{"compound": "InCoLaO₅", "space_group": "#146", "method": "r²SCAN+U", "remark": "the magnetic order is undecided", "maximum atomic magnetic moment μ_max [μB]": 1.24, "saturation magnetisation μ_0M_s [T]": 0.06, "energy gain of the FM state over the most stable alternative spin configuration [meV per magnetic atom]": 0.0}
{"compound": "ThCrS₃", "space_group": "#62", "method": "r²SCAN+rVV10", "maximum atomic magnetic moment μ_max [μB]": 3.24, "saturation magnetisation μ_0M_s [T]": 0.00, "energy gain of the FM state over the most stable alternative spin configuration [meV per magnetic atom]": -13}
{"compound": "Mg4CoFe10O20", "space_group": "C2/c", "method": "r²SCAN+U", "maximum atomic magnetic moment μ_max [μB]": 3.94, "saturation magnetisation μ_0M_s [T]": 0.09, "energy gain of the FM state over the most stable alternative spin configuration [meV per magnetic atom]": -211}
{"compound": "CoSr₂TeSe₅", "space_group": "#62", "method": "r2SCAN", "maximum atomic magnetic moment μ_max [μB]": 2.19, "saturation magnetisation μ_0M_s [T]": 0.00, "energy gain of the FM state over the most stable alternative spin configuration [meV per magnetic atom]": -15}
{"compound": "iron selenide (FeSe)", "space_group": "#119", "method": "r2SCAN", "maximum atomic magnetic moment μ_max [μB]": 3.23, "saturation magnetisation μ_0M_s [T]": 0.00, "energy gain of the FM state over the most stable alternative spin configuration [meV per magnetic atom]": -290.9}
{"compound": "OsScO₄", "space_group": "#109", "method": "r2SCAN", "maximum atomic magnetic moment μ_max [μB]": 1.16, "saturation magnetisation μ_0M_s [T]": 0.00}
{"compound": "Fe₇W₆ μ phase", "method": "r²SCAN+rVV10", "maximum atomic magnetic moment μ_max [μB]": 2.60, "saturation magnetisation μ_0M_s [T]": 0.00, "magnitude of the spin polarization at the Fermi level [%]": 0.00, "energy gain of the FM state over the most stable alternative spin configuration [meV per magnetic atom]": -10.5}
{"compound": "SnPdFeGeS₄", "space_group": "#1", "method": "r²SCAN+rVV10", "maximum atomic magnetic moment μ_max [μB]": 3.36, "saturation magnetisation μ_0M_s [T]": 0.00, "magnitude of the spin polarization at the Fermi level [%]": 21, "energy gain of the FM state over the most stable alternative spin configuration [meV per magnetic atom]": -90}
{"compound": "CrHo₂O₂S₄", "space_group": "#11", "method": "r²SCAN+rVV10", "remark": "4f moments left out", "maximum atomic magnetic moment μ_max [μB]": 2.68, "saturation magnetisation μ_0M_s [T]": 0.00, "magnitude of the spin polarization at the Fermi level [%]": 0.00, "energy gain of the FM state over the most stable alternative spin configuration [meV per magnetic atom]": -37}
{"compound": "MnZr₄Si", "space_group": "#124", "method": "r2SCAN", "maximum atomic magnetic moment μ_max [μB]": 3.38, "saturation magnetisation μ_0M_s [T]": 0.00, "magnitude of the spin polarization at the Fermi level [%]": 0.00, "energy gain of the FM state over the most stable alternative spin configuration [meV per magnetic atom]": -26}
{"compound": "AlGaScFeN₄", "space_group": "#139", "method": "r2SCAN", "maximum atomic magnetic moment μ_max [μB]": 3.62, "saturation magnetisation μ_0M_s [T]": 0.00, "energy gain of the FM state over the most stable alternative spin configuration [meV per magnetic atom]": -110}
{"compound": "Mn₅Mg₆Li₂₇N₂₂", "space_group": "#1", "method": "r²SCANh", "remark": "the magnetic order is undecided", "maximum atomic magnetic moment μ_max [μB]": 1.58, "energy gain of the FM state over the most stable alternative spin configuration [meV per magnetic atom]": 2}
{"compound": "Na₃K₂B₃", "space_group": "#115", "method": "r2SCAN", "remark": "the magnetic order is undecided", "maximum atomic magnetic moment μ_max [μB]": 0.11, "saturation magnetisation μ_0M_s [T]": 0.00, "magnitude of the spin polarization at the Fermi level [%]": 1}
{"compound": "Cr₃LaAs₃", "space_group": "#15", "method": "r²SCAN+rVV10", "maximum atomic magnetic moment μ_max [μB]": 3.09, "saturation magnetisation μ_0M_s [T]": 0.00, "magnitude of the spin polarization at the Fermi level [%]": 0.00}
{"compound": "Fe₂Mo₃C", "space_group": "#213", "method": "r2SCAN", "maximum atomic magnetic moment μ_max [μB]": 2.82, "saturation magnetisation μ_0M_s [T]": 0.79, "magnitude of the spin polarization at the Fermi level [%]": 39, "energy gain of the FM state over the most stable alternative spin configuration [meV per magnetic atom]": 26}
{"compound": "CdIrFe₃", "space_group": "#51", "method": "r2SCAN", "remark": "the magnetic order is undecided", "maximum atomic magnetic moment μ_max [μB]": 3.01, "saturation magnetisation μ_0M_s [T]": 1.51, "magnitude of the spin polarization at the Fermi level [%]": 45, "energy gain of the FM state over the most stable alternative spin configuration [meV per magnetic atom]": 1}
{"compound": "MnTlCs₂ICl₅", "space_group": "#123", "method": "r²SCAN+rVV10", "maximum atomic magnetic moment μ_max [μB]": 4.10, "saturation magnetisation μ_0M_s [T]": 0.00, "magnitude of the spin polarization at the Fermi level [%]": 0.00, "energy gain of the FM state over the most stable alternative spin configuration [meV per magnetic atom]": -7}
{"compound": "Cu₂Ni₁₅Sr₂", "space_group": "#166", "method": "r2SCAN", "maximum atomic magnetic moment μ_max [μB]": 0.69, "saturation magnetisation μ_0M_s [T]": 0.40, "magnitude of the spin polarization at the Fermi level [%]": 70, "energy gain of the FM state over the most stable alternative spin configuration [meV per magnetic atom]": 38}
{"compound": "ZrMo2O5", "space_group": "P1", "method": "r2SCAN", "remark": "the magnetic order is undecided", "maximum atomic magnetic moment μ_max [μB]": 0.42, "saturation magnetisation μ_0M_s [T]": 0.01, "magnitude of the spin polarization at the Fermi level [%]": 0.00, "energy gain of the FM state over the most stable alternative spin configuration [meV per magnetic atom]": -7}
{"compound": "VCu₄O₄", "space_group": "#11", "method": "HSE06", "maximum atomic magnetic moment μ_max [μB]": 1.53, "saturation magnetisation μ_0M_s [T]": 0.00, "energy gain of the FM state over the most stable alternative spin configuration [meV per magnetic atom]": -32}
{"compound": "Bi2RuO7", "space_group": "P1", "method": "r²SCAN+rVV10", "maximum atomic magnetic moment μ_max [μB]": 0.73, "saturation magnetisation μ_0M_s [T]": 0.00, "magnitude of the spin polarization at the Fermi level [%]": 0.00}
{"compound": "Ni2Pd2PtAg", "space_group": "P4/mmm", "method": "r2SCAN", "remark": "the magnetic order is undecided", "maximum atomic magnetic moment μ_max [μB]": 1.01, "saturation magnetisation μ_0M_s [T]": 0.38, "magnitude of the spin polarization at the Fermi level [%]": 63, "energy gain of the FM state over the most stable alternative spin configuration [meV per magnetic atom]": 1}
{"compound": "NiMgLa₂O₅", "space_group": "#11", "method": "r²SCAN+U", "maximum atomic magnetic moment μ_max [μB]": 1.64, "saturation magnetisation μ_0M_s [T]": 0.00, "energy gain of the FM state over the most stable alternative spin configuration [meV per magnetic atom]": -71}
{"compound": "AlMn₂ReC", "space_group": "#123", "method": "r2SCAN", "maximum atomic magnetic moment μ_max [μB]": 2.81, "saturation magnetisation μ_0M_s [T]": 0.00, "magnitude of the spin polarization at the Fermi level [%]": 0.00, "energy gain of the FM state over the most stable alternative spin configuration [meV per magnetic atom]": -61}
{"compound": "VHf₂N₄", "space_group": "#129", "method": "r2SCAN", "maximum atomic magnetic moment μ_max [μB]": 0.48, "saturation magnetisation μ_0M_s [T]": 0.00, "magnitude of the spin polarization at the Fermi level [%]": 0.00, "energy gain of the FM state over the most stable alternative spin configuration [meV per magnetic atom]": -59}
{"compound": "Ti₂Zn₂O₅", "space_group": "#11", "method": "r²SCAN+U", "remark": "the magnetic order is undecided", "maximum atomic magnetic moment μ_max [μB]": 0.71, "saturation magnetisation μ_0M_s [T]": 0.24, "energy gain of the FM state over the most stable alternative spin configuration [meV per magnetic atom]": 0.0}
{"compound": "K2NiF4-type CrSr₂O₄", "method": "r²SCANh", "maximum atomic magnetic moment μ_max [μB]": 1.66, "saturation magnetisation μ_0M_s [T]": 0.00, "energy gain of the FM state over the most stable alternative spin configuration [meV per magnetic atom]": -34}
{"compound": "Sn₂LiK₄N₃", "space_group": "#1", "method": "r2SCAN", "maximum atomic magnetic moment μ_max [μB]": 0.33, "saturation magnetisation μ_0M_s [T]": 0.00, "energy gain of the FM state over the most stable alternative spin configuration [meV per magnetic atom]": -33}
{"compound": "RuY₂O₆", "space_group": "#13", "method": "r²SCAN+rVV10", "maximum atomic magnetic moment μ_max [μB]": 0.92, "saturation magnetisation μ_0M_s [T]": 0.00, "energy gain of the FM state over the most stable alternative spin configuration [meV per magnetic atom]": -14}
{"compound": "FeCoSr₄N₄", "space_group": "#11", "method": "r2SCAN", "maximum atomic magnetic moment μ_max [μB]": 1.82, "saturation magnetisation μ_0M_s [T]": 0.00, "energy gain of the FM state over the most stable alternative spin configuration [meV per magnetic atom]": -178}
{"compound": "TiNiYS₅", "space_group": "#58", "method": "r²SCAN+rVV10", "maximum atomic magnetic moment μ_max [μB]": 0.53, "saturation magnetisation μ_0M_s [T]": 0.00, "magnitude of the spin polarization at the Fermi level [%]": 0.00, "energy gain of the FM state over the most stable alternative spin configuration [meV per magnetic atom]": -40}
{"compound": "Ga₂Ni₂O₅", "space_group": "#17", "method": "r²SCAN+U", "remark": "the magnetic order is undecided", "maximum atomic magnetic moment μ_max [μB]": 1.70, "saturation magnetisation μ_0M_s [T]": 0.07, "energy gain of the FM state over the most stable alternative spin configuration [meV per magnetic atom]": -43}